Simulation summary

- LaY (P-6m2, no. 187): DFT-r2SCAN atomic volume 36 A^3/atom
- HoScB₄ (Pmmm, no. 47): DFT-r2SCAN E_f -0.8 eV/atom
- RbLuHfO4 (P2/m): r2SCAN+rVV10 (remark: without LO-TO splitting) highest optical phonon frequency at Γ 612 cm⁻¹
- LiPF6 (P21/c): DFT-r2SCAN electronic part of the relative permittivity (ε_el) 1.85
- Ca2Si2I (P63/mmc): r2SCAN+rVV10 spin polarization P of the electric current (P < 0 for minority spin) 0.0 %, rms group velocity of electrons at the Fermi energy 6.83 10⁵ m/s, minimum plasma frequency over all directions 0.97 eV, product of bulk resistivity and electron mean free path 22.4 10⁻¹⁶ Ω m², ρ_0λ along the optimal transport axis 15.6 10⁻¹⁶ Ω m², resistivity times electron mean free path along the axis where the product is largest 180.6 10⁻¹⁶ Ω m²
- Sr₃PdGa₅ (P-62m, no. 189), wavelength: 633, thickness: 10: DFT-PBEsol smallest principal plasma frequency ħω_p 4.31 eV, 633 nm reflectivity 57 %, LSPR quality factor −ε′/ε″ (λ = 633 nm) 0.87, lightness index L* 72, CIELAB a* 12, b* component in CIE L*a*b* color space 3
- YbHgSn (P6₃mc, no. 186): DFT-r2SCAN E_f -0.6 eV/atom
- CsHgCl₃ (P3₂21, no. 154): r2SCAN+rVV10 largest principal effective mass of holes 1.13 m0, separation ΔE between the top valence band and the next lower band at the hole band edge 0.70 eV, minimum CB to CB+1 separation ΔE_min around the CBM 1.91 eV, minimum VB1–VB2 splitting over states near the VBM 0.46 eV, largest effective mass of either carrier type along any direction 1.13 m0, heavier of the conduction- and valence-band DOS masses 1.96 m0
- ordered PdHg₀.₅Cd₀.₅ (I4/mmm, no. 139): DFT-r2SCAN magnetic moment 0.0 μB/atom
- zinc-blende ZnSe: r2SCAN+rVV10 calculated band gap 1.9 eV [measured: band gap 2.58 eV (sphalerite, at Γ)]
- LiAuTe (Cmcm, no. 63): DD-r2SCANH with spin-orbit coupling difference between the lowest direct and fundamental band gaps (E_dir − E_g) in DD-r2SCANH 0.83 eV
- Mn3B4 (Immm): DFT-r2SCAN volumetric mass density 6.07 g/cc, energy relative to the most stable decomposition products 20 meV/atom, cohesive energy (E_coh) 5.31 eV/atom, electronic density of states at the Fermi level N(E_F) 0.26 per eV per atom [measured: density 5.98 g/cm³ (orthorhombic, theoretical density from lattice)]
- Ba₂AgAuPb₆ (Amm2, no. 38): DFT-r2SCAN atomic volume 32 A^3/atom
- CdIn3 (R-3m): DFT-r2SCAN volumetric mass density 7.34 g/cc, cohesive energy (E_coh) 2.05 eV/atom, electronic density of states at the Fermi level N(E_F) 0.40 per eV per atom
- AgHgSbI₆ (R3, no. 146): DFT-HSE06 calculated band gap 2.0 eV
- RbSrAu₂Sb₂ (P-3m1, no. 164): r2SCAN+rVV10 volumetric mass density 7.26 g/cc, cohesive energy (E_coh) 3.40 eV/atom, electronic density of states at the Fermi level N(E_F) 0.209 per eV per atom